1. intermetallic Sr2Pd2Cu15 in #166: r2SCAN mean atomic volume 14.3 Å3/atom